DFT results

Crystal, Case, Theory, Remark, Result
gaseous SI, name: sulfur monoiodide, ωB97M-V//ωB97X-D3(BJ), -, change in the cation's energy on relaxing from the neutral's geometry -0.07 eV; change in the anion's energy on relaxing from the neutral's geometry -0.09 eV
gaseous SnH2Et2, name: diethyldihydridotin, ωB97M-V//ωB97X-D3(BJ), -, change in the cation's energy on relaxing from the neutral's geometry -0.85 eV
gaseous SiHF3, name: trifluorosilane, ωB97M-V//ωB97X-D3(BJ), -, change in the cation's energy on relaxing from the neutral's geometry -1.31 eV
gaseous Cu(NH3), name: amminecopper, ωB97M-V//ωB97X-D3(BJ), -, change in the cation's energy on relaxing from the neutral's geometry -0.12 eV
gaseous GaF2I, name: difluoroiodogallium, ωB97M-V//ωB97X-D3(BJ), -, change in the cation's energy on relaxing from the neutral's geometry -0.39 eV; change in the anion's energy on relaxing from the neutral's geometry -1.27 eV
gaseous NFBr2, name: dibromofluoroamine, ωB97M-V//ωB97X-D3(BJ), -, change in the cation's energy on relaxing from the neutral's geometry -0.76 eV; change in the anion's energy on relaxing from the neutral's geometry (the anion is much stretched) -1.28 eV
gaseous TiCp, name: (cyclopentadienyl)titanium, ωB97M-V//ωB97X-D3(BJ), a ground state's spin is unsure, change in the cation's energy on relaxing from the neutral's geometry -0.08 eV; change in the anion's energy on relaxing from the neutral's geometry -0.07 eV
gaseous Rh(Me-amd)(cod), "name: (1,5-cyclooctadiene)(N,N'-dimethylacetamidinato)rhodium", ωB97M-V//ωB97X-D3(BJ), -, change in the cation's energy on relaxing from the neutral's geometry -0.43 eV
gaseous GeOCl, name: chlorooxogermanium, ωB97M-V//ωB97X-D3(BJ), spin-contaminated, change in the cation's energy on relaxing from the neutral's geometry -1.03 eV
gaseous MgI2, name: magnesium diiodide, ωB97M-V//ωB97X-D3(BJ), -, change in the cation's energy on relaxing from the neutral's geometry -0.38 eV; change in the anion's energy on relaxing from the neutral's geometry -0.68 eV
gaseous AlCl2(Me-amd), "name: dichloro(N,N'-dimethylacetamidinato)aluminium", ωB97M-V//ωB97X-D3(BJ), -, change in the cation's energy on relaxing from the neutral's geometry -0.30 eV
gaseous MoCl3(NMe2), name: trichloro(dimethylamido)molybdenum, ωB97M-V//ωB97X-D3(BJ), -, change in the cation's energy on relaxing from the neutral's geometry -0.35 eV; change in the anion's energy on relaxing from the neutral's geometry -0.80 eV
gaseous SrCl, name: strontium monochloride, ωB97M-V//ωB97X-D3(BJ), -, change in the cation's energy on relaxing from the neutral's geometry -0.04 eV; change in the anion's energy on relaxing from the neutral's geometry -0.06 eV
gaseous InMe(iPr), name: isopropyl(methyl)indium, ωB97M-V//ωB97X-D3(BJ), -, change in the cation's energy on relaxing from the neutral's geometry -1.01 eV; change in the anion's energy on relaxing from the neutral's geometry -0.33 eV
gaseous C6F6, name: hexafluorobenzene, ωB97M-V//ωB97X-D3(BJ), -, change in the cation's energy on relaxing from the neutral's geometry -0.36 eV
gaseous AlCl(NCO), name: chloro(isocyanato)aluminium, ωB97M-V//ωB97X-D3(BJ), -, change in the cation's energy on relaxing from the neutral's geometry -1.07 eV; change in the anion's energy on relaxing from the neutral's geometry -0.55 eV